Simulation summary

Sc2Rh3In in #164 by r²SCAN => median phonon energy weighted by contribution to the resistivity at 77 K 15 meV